Simulation summary

We ran r2SCAN meta-GGA on tetragonal AlGa2Y (P4/mmm) and found that its reflectivity (450 nm) is 70 %, its reflectivity (550 nm) is 70 %, its reflectivity (633 nm) is 68 % and its reflectivity (650 nm) is 67 %.

When orthorhombic ZnPtBa (Pnma) is calculated with r2SCAN meta-GGA, the ΔH_f is -0.7 eV/atom.

When orthorhombic CsCmGeS4 (P2_12_12_1) is calculated with r2SCAN+rVV10, the magnitude of the Cm spin magnetic moment with spin-orbit coupling is 6.56 μB.

We ran r2SCAN meta-GGA on rhombohedral Al12Ga6Ag (R-3) and found that its shear modulus G is 11.0 GPa, its elastic modulus is 31.5 GPa, its ν is 0.43, its density is 4.26 g/cm³, its bulk modulus is 70.7 GPa and its universal anisotropy index A^U is 0.88.

We ran r2SCAN+U on triclinic V4CrCoO12 (P1) and found that its V_zz at the Co nucleus is -8.49 ×10²¹ V/m², its quadrupole asymmetry parameter for cobalt is 0.79, its magnitude of the Co quadrupole coupling constant is 86.2 MHz, its maximum cobalt nuclear quadrupole resonance (NQR) frequency is 17.2 MHz, its V_zz at the Cr nucleus is -3.82 ×10²¹ V/m² and its quadrupole asymmetry parameter for chromium is 0.13.

When tetragonal ZnPt6Cr (P4/mmm) is calculated with r2SCAN meta-GGA, the density is 18.1 g/cm³.

When triclinic InHg2TlF8 (P-1) is calculated with r2SCAN meta-GGA, the m*_DOS (electrons) is 3.7 m_e, the effective density of states at the conduction band edge at 300 K is 1.8e+20 cm⁻³, the E_CB2 − E_CB1 is 0.84 eV, the hole effective mass is 2.6 m_e, the effective hole mass for density of states calculations is 6.6 m_e and the VB effective density of states at 300 K is 4.3e+20 cm⁻³.

When C13H11Br2NO (P-1) is calculated with r2SCAN + SOC, the magnitude of the valence-band spin splitting is 0.00 meV, the valence-band spin-splitting coefficient α is 0.00 eV Å, the conduction-band spin splitting is 0.00 meV and the spin-splitting coefficient α for conduction electrons is 0.00 eV Å.